Simulation summary

Within r²SCAN, LaMgPt4Al2 (R-3m) is found to have a N(E_F) with SOC of 0.37 per eV per atom and a cohesive energy with SOC of 5.23 eV/atom. Pd2Pt12B5 (C2/m) was studied in r²SCAN, where its N(E_F) with SOC equals 0.52 per eV per atom. Within r²SCAN, LaNiAgSn2 (P4/nmm) is found to have a N(E_F) with SOC of 0.38 per eV per atom. Within r2SCAN+rVV10, SrBi5O9 (P1) is found to have a N(E_F) with SOC of 0.04 per eV per atom. Ce3BiTe2 (P-3m1) was studied in r2SCAN+rVV10, where its N(E_F) with SOC equals 0.88 per eV per atom. Within r²SCAN, Zr5GeBi2 (Pbam) is found to have a N(E_F) with SOC of 0.62 per eV per atom. Ca2Ni3PtSi4 (P-4m2) was studied in r²SCAN, where its N(E_F) with SOC equals 0.47 per eV per atom and its cohesive energy with SOC equals 4.89 eV/atom. Within r²SCAN, TaPd3Au4 (C2/m) is found to have a N(E_F) with SOC of 0.47 per eV per atom. Hf6CrBi2 (P-62m) was studied in r²SCAN, where its N(E_F) with SOC equals 0.55 per eV per atom. Within r²SCAN, PdAuGa (P-62m) is found to have a N(E_F) with SOC of 0.18 per eV per atom. Within r²SCAN, Fe2Pt9Ag (P4/mmm) is found to have a N(E_F) with SOC of 0.73 per eV per atom. Ta4Ru5Al (P4/mmm) was studied in r²SCAN, where its N(E_F) with SOC equals 0.63 per eV per atom and its cohesive energy with SOC equals 6.93 eV/atom. Within r²SCAN, Mg3Rh2Pt (P4/mmm) is found to have a N(E_F) with SOC of 0.37 per eV per atom and a cohesive energy with SOC of 4.08 eV/atom. Am3O3S (R-3) was studied in r²SCAN, where its N(E_F) with SOC equals 1.19 per eV per atom. Within r²SCAN, MoPt12In3 (P4/mmm) is found to have a N(E_F) with SOC of 0.50 per eV per atom. YIr2In5 (Immm) was studied in r²SCAN, where its N(E_F) with SOC equals 0.36 per eV per atom. Hf5Mn4Ni (P4/mmm) was studied in r²SCAN, where its N(E_F) with SOC equals 0.67 per eV per atom and its cohesive energy with SOC equals 4.87 eV/atom. Within r²SCAN, ErIrSi (Pnma) is found to have a N(E_F) with SOC of 0.31 per eV per atom. L21 Ni2CuSn was studied in r²SCAN, where its N(E_F) with SOC equals 0.51 per eV per atom. Within r²SCAN, RhIr2Sn4 (R-3m) is found to have a N(E_F) with SOC of 0.38 per eV per atom. V2RhIr9 (P4/mmm) was studied in r²SCAN, where its N(E_F) with SOC equals 0.75 per eV per atom and its cohesive energy with SOC equals 6.36 eV/atom. Ti4Ru7Sb6 (Im-3m) was studied in r²SCAN, where its N(E_F) with SOC equals 0.63 per eV per atom. PaS2 (P-62m) was studied in r²SCAN, where its N(E_F) with SOC equals 0.41 per eV per atom. Sc6MgHf2 (P-6m2) was studied in r²SCAN, where its N(E_F) with SOC equals 0.67 per eV per atom and its cohesive energy with SOC equals 4.16 eV/atom.